According to ωB97M-V/SMD//B3LYP-D4 with no outer waters, the aqueous species Ni(OH)3(H2O)3⁻ (distorted octahedral, triplet) has a lowest Ni–OH WBI of 0.23, a highest Wiberg bond index (WBI) between Ni and a hydroxide ligand of 0.25, a smallest Ni–O(water) Wiberg bond index (WBI) of 0.10 and a maximum nickel–water bond order (Wiberg) of 0.12.